Computed values

| compound | case | theory | remark | relaxation volume (charge 0) [Å³] | slope of the formation energy with tensile biaxial strain in the (001) plane (charge 0, minimum over orientations) [meV/%] | slope of the formation energy with tensile biaxial strain in the (001) plane (charge 0, maximum over orientations) [meV/%] | slope of the formation energy with tensile strain under uniaxial stress along [110] (charge 0, minimum over orientations) [meV/%] | slope of the formation energy with tensile strain under uniaxial stress along [110] (charge 0, maximum over orientations) [meV/%] |
|---|---|---|---|---|---|---|---|---|
| bixbyite Y2O3 | (N_O + Si_Y) complex, lowest-energy structure taken separately for each charge | HSE06 hybrid DFT | not checked against measurements | -12.4 | 79 | 140 | 11 | 63 |